{"compound": "bare β-Si3N4(10-10)", "system": "surface Si atom (bonded to 3 N, and to Cl of the adsorbate; 0.4 Å above the adsorbate-free surface's top heavy atom; Si-N 1.71 to 1.72 Å, Si-adsorbate Cl 2.06 Å; one of 2 alike) beside reacted HfCl4 (split into Cl2Hf (on N and Si) and 2 × Cl (on Si)), coverage 0.76 per nm²", "method": "HSE06 ΔSCF on r²SCAN+rVV10 geometries", "remark": "its lab check passed, but had no case like this; other products may be lower", "binding energy Eb of the silicon 2p3/2 level with respect to the vacuum level of the surface without adsorbates (calibrated to one measured line) [eV]": 108.18, "Si 2p3/2 CLS relative to the substrate component [eV]": 0.74}
{"compound": "bare amorphous HfO₂ surface", "system": "inhibitor layer of butanethiol (bound by BuSH → C4H9S* + H*), 1.19 nm² supercell", "method": "r²SCAN+rVV10", "remark": "this method missed its lab check on layers' densities and losses; one more molecule would fit; one patch of a glass that a learned potential made", "reaction energy per newly adsorbed molecule as the surface density rises from 0 to 0.8 molecules/nm² [eV]": -2.28, "reaction energy per newly adsorbed molecule as the surface density rises from 0.8 to 1.7 molecules/nm² [eV]": -1.77}